First-principles data

The Zn impurity on the (111) surface of Cu (space group Fm-3m) (Zn substituting for an edge Cu atom of the close-packed B-type step (triangular microfacet) on unreconstructed vicinal (332), terrace width 11.7 Å, one Zn per 7.6 Å of step) was studied in PBEsol (remark: converged only to about 0.04 eV), where its ΔΦ relative to the clean surface equals 0.01 eV. Adsorbed F* on the (111) facet of Rh (space group Fm-3m) (stepped (332) slab, no reconstruction, step type: B (close-packed, triangular microfacet), terrace width: 12.3 Å, coverage: 1 F per 8.0 Å of step, site: step, bonded neighbors: 2 edge Rh) was studied in PBEsol (remark: converged only to about 0.04 eV), where its ΔΦ relative to the clean surface equals 0.44 eV. Within PBEsol, the Al impurity on the (111) surface of Ir (space group Fm-3m) (unreconstructed stepped (332) surface, 12.5 Å wide terraces, close-packed B steps with triangular microfacets, decorated with one Al adatom every 8.1 Å along the edge) (remark: converged only to about 0.04 eV) is found to have a ΔΦ relative to the clean surface of -0.19 eV. Within PBEsol, adsorbed atomic P on the (0001) surface of Ru (space group P63/mmc) (unreconstructed, with the B step (close-packed, with a triangular microfacet), on the vicinal (01-19) surface with terraces 10.5 Å wide on average, between A and B steps in turn, one P per 8.1 Å of step, with P in the terrace's middle, in an hcp hollow, bonded to 3 Ru of the terrace) (remark: converged only to about 0.04 eV) is found to have a ΔΦ relative to the clean surface of 0.02 eV.